First-principles data

PET-OMat-S (machine-learned potential) predicts that Sn2NiCu5 (space group Pmm2) has an average volume per atom of 14.1 Å3/atom.
rev-vdW-DF2 predicts that PtZrS2Se2 (space group P3m1) has an E_f of -0.97 eV atom⁻¹.